DFT results

r2SCAN+rVV10 gives the (10-11) surface of TaCo6Si6 (P6/mmm) (7.3 Å film) a calculated band-gap energy of 0.00 eV.
HSE gives Hg2Zn6SeSTe6 (Cm) a calculated band-gap energy of 1.02 eV.